Computed values

crystal; space group; method; mean distance d_avg of the 7 nearest atoms from the Sn site [Å]
HfSn3O8; P2; r²SCAN; 2.244